formula; symmetry; method; L*; CIELAB a*; colour coordinate b*; C* (CIELAB color)
Fe3Ni2; R-3m; r2SCAN; 81; 2; 2; 3
LaNi2Al; P6_3/mmc; r2SCAN; 79; 1; 4; 4
HfIr4Zn2Sn; P4/mmm; r2SCAN; 76; 3; 0.00; 3
Nb3W2B6; Cmmm; r2SCAN; 77; 2; 6; 6